Computed values

SCAN predicts that a sheet of CdCl2 (two layers, parallel, Cl over Cl) has a CBM depth below vacuum of 4.00 eV.

HSE06 gives a two-dimensional (2D) nanosheet of tungsten disulphide (180°-twisted bilayer, S-on-W stacking) a CBM depth below vacuum of 3.73 eV.

r2SCAN gives a sheet of InScSTe2 (remark: doubtful) a CBM depth below vacuum of 4.69 eV.

r²SCAN+D3(BJ) gives a two-dimensional (2D) nanosheet of antimony triselenide a CBM depth below vacuum of 4.74 eV.

PBE+D3(BJ) gives a two-dimensional (2D) nanosheet of SbScTe3 (two monolayers stacked with a 180° twist, tellurium above deeper-lying tellurium) (remark: doubtful) a CBM depth below vacuum of 3.37 eV.

r2SCAN predicts that a two-dimensional (2D) nanosheet of MoSeTe (bilayer, 0° twist, Te at the hollow site) (remark: doubtful) has a CBM depth below vacuum of 4.94 eV.

HSE06@PBE gives a two-dimensional (2D) nanosheet of SSeW (180°-twisted bilayer, Se-on-S stacking) (remark: doubtful) a CBM depth below vacuum of 4.35 eV.

PBE predicts that a two-dimensional (2D) nanosheet of tungsten diselenide has a CBM depth below vacuum of 3.31 eV.

PBE+D3(BJ) gives a sheet of In2TeSe (remark: doubtful) a CBM depth below vacuum of 4.12 eV.

r2SCAN predicts that a two-dimensional (2D) nanosheet of gallium(II) selenide (2L, θ = 180°, Se-over-hollow registry) has a CBM depth below vacuum of 3.76 eV.

PBE gives a two-dimensional (2D) nanosheet of SeTeZr (remark: doubtful) a CBM depth below vacuum of 5.06 eV.

LDA gives a sheet of MoTe2 (two layers, turned 180°, Te over a hollow) a CBM depth below vacuum of 4.03 eV.

LDA predicts that a two-dimensional (2D) nanosheet of molybdenum diselenide (2L, θ = 180°, Se-over-hollow registry) has a CBM depth below vacuum of 3.95 eV.

HSE06 gives a two-dimensional (2D) nanosheet of BiSbSe3 (bilayer, 0° twist, Se over deeper-lying Se) (remark: doubtful) a CBM depth below vacuum of 4.89 eV.

PBE+D3(BJ) predicts that a two-dimensional (2D) nanosheet of zirconium(IV) sulfide (two monolayers stacked with a 180° twist, sulfur above deeper-lying sulfur) has a CBM depth below vacuum of 5.33 eV.

LDA gives a two-dimensional (2D) nanosheet of SSeZr (180°-twisted bilayer, S-on-Zr stacking) (remark: doubtful) a CBM depth below vacuum of 5.60 eV.

PBE+D3(BJ) gives a two-dimensional (2D) nanosheet of Sc2SeTe2 (bilayer, 0° twist, Te atop Se) (remark: doubtful) a CBM depth below vacuum of 4.89 eV.

PBEsol predicts that a two-dimensional (2D) nanosheet of CdSc2Se4 has a CBM depth below vacuum of 4.31 eV.

PBE+D3(BJ) gives a two-dimensional (2D) nanosheet of hafnium disulphide (180°-twisted bilayer, S-on-Hf stacking) a CBM depth below vacuum of 5.19 eV.

HSE06@PBE gives a two-dimensional (2D) nanosheet of Ga2SeTe (bilayer, 0° twist, Te at the hollow site) (remark: doubtful) a CBM depth below vacuum of 4.19 eV.

PBE+D3(BJ) predicts that a two-dimensional (2D) nanosheet of tin(IV) sulfide (two monolayers stacked with a 180° twist, sulfur above sulfur) has a CBM depth below vacuum of 5.27 eV.

HSE06@PBE predicts that a two-dimensional (2D) nanosheet of Al2SeTe (2L, θ = 180°, Se-over-hollow registry) (remark: doubtful) has a CBM depth below vacuum of 3.44 eV.

HSE06@PBE predicts that a sheet of Bi2Te2S (two layers, parallel, Te over S) has a CBM depth below vacuum of 4.40 eV.

r2SCAN gives a two-dimensional (2D) nanosheet of SeTeW (remark: doubtful) a CBM depth below vacuum of 3.90 eV.

HSE06 gives a two-dimensional (2D) nanosheet of MoSSe (bilayer, 0° twist, Se atop Mo) (remark: doubtful) a CBM depth below vacuum of 4.95 eV.

vdW-DF-cx gives a two-dimensional (2D) nanosheet of gallium(II) sulfide (180°-twisted bilayer, S-on-Ga stacking) a CBM depth below vacuum of 3.99 eV.

rev-vdW-DF2 gives a two-dimensional (2D) nanosheet of Ge2S5Sb2 a CBM depth below vacuum of 5.07 eV.

r2SCAN gives a two-dimensional (2D) nanosheet of AsSbSe2Te (180°-twisted bilayer, Se-on-Te stacking) (remark: doubtful: the k-points may have missed a band edge, or a crossing of bands) a CBM depth below vacuum of 4.68 eV.

PBE+D3(BJ) gives a two-dimensional (2D) nanosheet of indium monosulfide (180°-twisted bilayer, S-on-In stacking) a CBM depth below vacuum of 4.69 eV.

PBEsol+D3 gives a two-dimensional (2D) nanosheet of SSeSn (two monolayers stacked with a 180° twist, selenium above selenium) (remark: doubtful) a CBM depth below vacuum of 5.51 eV.

HSE06@PBE gives a sheet of InGaSSe (remark: doubtful) a CBM depth below vacuum of 4.21 eV.

PBE+D3(BJ) gives a two-dimensional (2D) nanosheet of Sb2Se2Te (180°-twisted bilayer, Se-on-Te stacking) a CBM depth below vacuum of 4.57 eV.